DFT results

Within DFT-r2SCAN, LaRh₃Ga₂ (P6/mmm, #191) is found to have an absorptive part of the interband relative permittivity at 0.5 eV of 28, an absorptive part of the interband relative permittivity at 0.75 eV of 39, an absorptive part of the interband relative permittivity at 1 eV of 44, an absorptive part of the interband relative permittivity at 1.25 eV of 30, an absorptive part of the interband relative permittivity at 1.5 eV of 18 and an absorptive part of the interband relative permittivity at 2 eV of 17. MgZrRh₂ (Fm3̄m, #225) was studied in DFT-r2SCAN, where its absorptive part of the interband relative permittivity at 0.5 eV equals 76, its absorptive part of the interband relative permittivity at 0.75 eV equals 66, its absorptive part of the interband relative permittivity at 1 eV equals 60, its absorptive part of the interband relative permittivity at 1.25 eV equals 37, its absorptive part of the interband relative permittivity at 1.5 eV equals 20 and its absorptive part of the interband relative permittivity at 2 eV equals 7.8. Within DFT-r2SCAN, YbMgTl₂ (Fm3̄m, #225) is found to have an absorptive part of the interband relative permittivity at 3 eV of 13 and an absorptive part of the interband relative permittivity at 5 eV of 3.3. Sr₅Zn₅Ga₂ (C2/m, #12) was studied in DFT-r2SCAN, where its absorptive part of the interband relative permittivity at 3 eV equals 6.7 and its absorptive part of the interband relative permittivity at 5 eV equals 3.2. Within DFT-r2SCAN, LaAgAu2 (Fm-3m) is found to have an absorptive part of the interband relative permittivity at 3 eV of 5.5 and an absorptive part of the interband relative permittivity at 5 eV of 5.6. LaCu₂In₂ (C2/m, #12) was studied in DFT-r2SCAN, where its absorptive part of the interband relative permittivity at 0.5 eV equals 66, its absorptive part of the interband relative permittivity at 0.75 eV equals 43, its absorptive part of the interband relative permittivity at 1 eV equals 25, its absorptive part of the interband relative permittivity at 1.25 eV equals 21, its absorptive part of the interband relative permittivity at 1.5 eV equals 20 and its absorptive part of the interband relative permittivity at 2 eV equals 20. Y₂Co₃Ga (P6₃/mmc, #194) was studied in DFT-r2SCAN, where its absorptive part of the interband relative permittivity at 3 eV equals 14 and its absorptive part of the interband relative permittivity at 5 eV equals 7.4. Within DFT-r2SCAN, MgGa₂Al₂ (I4/mmm, #139) is found to have an absorptive part of the interband relative permittivity at 3 eV of 27 and an absorptive part of the interband relative permittivity at 5 eV of 3.6. La₂Au₃InGe₄ (P4̄m2, #115) was studied in DFT-r2SCAN, where its absorptive part of the interband relative permittivity at 3 eV equals 15 and its absorptive part of the interband relative permittivity at 5 eV equals 6.4. Within DFT-r2SCAN, Sc₆Sb₂AsSe₃ (C2/m, #12) is found to have an absorptive part of the interband relative permittivity at 0.5 eV of 26, an absorptive part of the interband relative permittivity at 0.75 eV of 11, an absorptive part of the interband relative permittivity at 1 eV of 6.3, an absorptive part of the interband relative permittivity at 1.25 eV of 6.0, an absorptive part of the interband relative permittivity at 1.5 eV of 6.7 and an absorptive part of the interband relative permittivity at 2 eV of 8.2. Within DFT-r2SCAN, Ta₃V₈Sn (P3m1, #156) is found to have an absorptive part of the interband relative permittivity at 0.5 eV of 104, an absorptive part of the interband relative permittivity at 0.75 eV of 61, an absorptive part of the interband relative permittivity at 1 eV of 52, an absorptive part of the interband relative permittivity at 1.25 eV of 43, an absorptive part of the interband relative permittivity at 1.5 eV of 35 and an absorptive part of the interband relative permittivity at 2 eV of 29. Y₂ScCu (Pnma, #62) was studied in DFT-r2SCAN, where its absorptive part of the interband relative permittivity at 3 eV equals 9.5 and its absorptive part of the interband relative permittivity at 5 eV equals 4.8. Within DFT-r2SCAN, Ti₃Fe₂Be (P4/mmm, #123) is found to have an absorptive part of the interband relative permittivity at 0.5 eV of 40, an absorptive part of the interband relative permittivity at 0.75 eV of 33, an absorptive part of the interband relative permittivity at 1 eV of 25, an absorptive part of the interband relative permittivity at 1.25 eV of 24, an absorptive part of the interband relative permittivity at 1.5 eV of 29 and an absorptive part of the interband relative permittivity at 2 eV of 34. Zr₃Pt₃In₂Al (Amm2, #38) was studied in DFT-r2SCAN, where its absorptive part of the interband relative permittivity at 0.5 eV equals 8.6, its absorptive part of the interband relative permittivity at 0.75 eV equals 17, its absorptive part of the interband relative permittivity at 1 eV equals 27, its absorptive part of the interband relative permittivity at 1.25 eV equals 26, its absorptive part of the interband relative permittivity at 1.5 eV equals 24 and its absorptive part of the interband relative permittivity at 2 eV equals 31. LuCuSn (P63/mmc) was studied in DFT-r2SCAN, where its absorptive part of the interband relative permittivity at 3 eV equals 11 and its absorptive part of the interband relative permittivity at 5 eV equals 9.5. Within DFT-r2SCAN, Sc3Au4Zn2 (Amm2) is found to have an absorptive part of the interband relative permittivity at 3 eV of 9.6 and an absorptive part of the interband relative permittivity at 5 eV of 7.6. Within r2SCAN+rVV10, La4TeSeS2 (P2/m) is found to have an absorptive part of the interband relative permittivity at 3 eV of 3.3 and an absorptive part of the interband relative permittivity at 5 eV of 7.1. Within r2SCAN+rVV10, In3Bi (P4/mmm) is found to have an absorptive part of the interband relative permittivity at 3 eV of 12 and an absorptive part of the interband relative permittivity at 5 eV of 1.8. Ti2RhPd (P4/mmm) was studied in DFT-r2SCAN, where its absorptive part of the interband relative permittivity at 0.5 eV equals 93, its absorptive part of the interband relative permittivity at 0.75 eV equals 60, its absorptive part of the interband relative permittivity at 1 eV equals 48, its absorptive part of the interband relative permittivity at 1.25 eV equals 38, its absorptive part of the interband relative permittivity at 1.5 eV equals 26 and its absorptive part of the interband relative permittivity at 2 eV equals 16. Sr₂Mg₄Ga₃Al (P4̄m2, #115) was studied in DFT-r2SCAN, where its absorptive part of the interband relative permittivity at 0.5 eV equals 83, its absorptive part of the interband relative permittivity at 0.75 eV equals 31, its absorptive part of the interband relative permittivity at 1 eV equals 27, its absorptive part of the interband relative permittivity at 1.25 eV equals 17, its absorptive part of the interband relative permittivity at 1.5 eV equals 9.1 and its absorptive part of the interband relative permittivity at 2 eV equals 15. Sc₃RuIn₃Sn₂ (P6̄2m, #189) was studied in DFT-r2SCAN, where its absorptive part of the interband relative permittivity at 0.5 eV equals 15, its absorptive part of the interband relative permittivity at 0.75 eV equals 25, its absorptive part of the interband relative permittivity at 1 eV equals 28, its absorptive part of the interband relative permittivity at 1.25 eV equals 19, its absorptive part of the interband relative permittivity at 1.5 eV equals 21 and its absorptive part of the interband relative permittivity at 2 eV equals 19. Within r2SCAN+rVV10, PdSn₆Bi₂ (P6̄2m, #189) is found to have an absorptive part of the interband relative permittivity at 0.5 eV of 108, an absorptive part of the interband relative permittivity at 0.75 eV of 103, an absorptive part of the interband relative permittivity at 1 eV of 99, an absorptive part of the interband relative permittivity at 1.25 eV of 73, an absorptive part of the interband relative permittivity at 1.5 eV of 55 and an absorptive part of the interband relative permittivity at 2 eV of 33. Within DFT-r2SCAN, Au₇Ga (Fm3̄m, #225) is found to have an absorptive part of the interband relative permittivity at 3 eV of 8.5 and an absorptive part of the interband relative permittivity at 5 eV of 5.2. RbCuPtSe₃ (P2₁/m, #11) was studied in r2SCAN+rVV10, where its absorptive part of the interband relative permittivity at 0.5 eV equals 1.6, its absorptive part of the interband relative permittivity at 0.75 eV equals 1.8, its absorptive part of the interband relative permittivity at 1 eV equals 4.5, its absorptive part of the interband relative permittivity at 1.25 eV equals 6.5, its absorptive part of the interband relative permittivity at 1.5 eV equals 11 and its absorptive part of the interband relative permittivity at 2 eV equals 9.7. Within DFT-r2SCAN, CeOsSi₃ (I4mm, #107) is found to have an absorptive part of the interband relative permittivity at 0.5 eV of 35, an absorptive part of the interband relative permittivity at 0.75 eV of 34, an absorptive part of the interband relative permittivity at 1 eV of 33, an absorptive part of the interband relative permittivity at 1.25 eV of 27, an absorptive part of the interband relative permittivity at 1.5 eV of 29 and an absorptive part of the interband relative permittivity at 2 eV of 19. Within DFT-r2SCAN, Sc₃Pd₄Ga₂ (C2/m, #12) is found to have an absorptive part of the interband relative permittivity at 3 eV of 12 and an absorptive part of the interband relative permittivity at 5 eV of 9.1. Within DFT-r2SCAN, YbNiGe (Pnma, #62) is found to have an absorptive part of the interband relative permittivity at 0.5 eV of 69, an absorptive part of the interband relative permittivity at 0.75 eV of 47, an absorptive part of the interband relative permittivity at 1 eV of 29, an absorptive part of the interband relative permittivity at 1.25 eV of 19, an absorptive part of the interband relative permittivity at 1.5 eV of 15 and an absorptive part of the interband relative permittivity at 2 eV of 16. PuPdPt₂ (P4/mmm, #123) was studied in DFT-r2SCAN, where its absorptive part of the interband relative permittivity at 3 eV equals 28 and its absorptive part of the interband relative permittivity at 5 eV equals 12. Within DFT-r2SCAN, Ba₄Pd₃ (I4̄3d, #220) is found to have an absorptive part of the interband relative permittivity at 0.5 eV of 35, an absorptive part of the interband relative permittivity at 0.75 eV of 16, an absorptive part of the interband relative permittivity at 1 eV of 19, an absorptive part of the interband relative permittivity at 1.25 eV of 15, an absorptive part of the interband relative permittivity at 1.5 eV of 12 and an absorptive part of the interband relative permittivity at 2 eV of 12. Within DFT-r2SCAN, A15 Nb₃Ga (Pm3̄n, #223) is found to have an absorptive part of the interband relative permittivity at 0.5 eV of 116, an absorptive part of the interband relative permittivity at 0.75 eV of 53, an absorptive part of the interband relative permittivity at 1 eV of 25, an absorptive part of the interband relative permittivity at 1.25 eV of 29, an absorptive part of the interband relative permittivity at 1.5 eV of 30 and an absorptive part of the interband relative permittivity at 2 eV of 30. Within DFT-r2SCAN, Mg₃Pd₄Sn (I4/mmm, #139) is found to have an absorptive part of the interband relative permittivity at 0.5 eV of 51, an absorptive part of the interband relative permittivity at 0.75 eV of 24, an absorptive part of the interband relative permittivity at 1 eV of 16, an absorptive part of the interband relative permittivity at 1.25 eV of 7.1, an absorptive part of the interband relative permittivity at 1.5 eV of 4.3 and an absorptive part of the interband relative permittivity at 2 eV of 4.4. Sr₂IrSn₆ (Amm2, #38) was studied in DFT-r2SCAN, where its absorptive part of the interband relative permittivity at 0.5 eV equals 43, its absorptive part of the interband relative permittivity at 0.75 eV equals 39, its absorptive part of the interband relative permittivity at 1 eV equals 32, its absorptive part of the interband relative permittivity at 1.25 eV equals 22, its absorptive part of the interband relative permittivity at 1.5 eV equals 17 and its absorptive part of the interband relative permittivity at 2 eV equals 14.